ordered Mg<sub>0.25</sub>Zn<sub>0.75</sub>Se in P-43m, #215, tungsten dopant on a magnesium site, ordered alloy; DFT (r2SCAN) (remark: this charge state isn't settled); Bader charge of the W atom (defect charge +1) 1.20 e; Bader charge of the W atom (defect charge 0) 0.96 e